First-principles data

ordered Hg0.25Zn0.75Se (space group No. 156); DFT-PBEsol; lowest optical phonon frequency at Γ (imaginary shown as negative) 24.34 cm^-1